Simulation summary

HSE06 predicts that LiAgHgBr4 (I-4) has a calculated band gap of 3.0 eV.

LDA predicts that CaY5Ag3 (Amm2) (remark: doubtful: it includes the strain energy of another functional's geometry) has an energy of formation of -0.1 eV per atom.

r²SCAN gives Na2Li2PbSb2 (10-11) (R-3m) (8.4 Å thin film) a surface energy of 0.5 J/m².

PET-OMat-S (machine-learned potential) predicts that the (10-11) surface of Cu7Al6 (R-3m) (12.4 Å film) has a surface energy of 1.2 J/m².